First-principles data

CaCdZn$_{2}$O$_{4}$ (No. 38), -1.5% biaxial strain in the (010) plane / PBEsol / maximum first-shell bond length around zinc 2.002 Å / strain perpendicular to the (010) plane 1.903 %
Pt$_{2}$NCl (No. 115) / PET-OMAD-S (machine-learned potential) / ΔE$_{f}$ 0.31 eV atom⁻¹
Hf3Si4C3Ge4 (R3m) / LDA (remark: doubtful: it includes the strain energy of another functional's geometry) / ΔE$_{f}$ 0.19 eV atom⁻¹
Cd$_{4}$Mg$_{3}$ZnTe$_{8}$ (No. 119), at 0.5 GPa / PBE / orientationally averaged effective hole mass (harmonic average) 0.250 m₀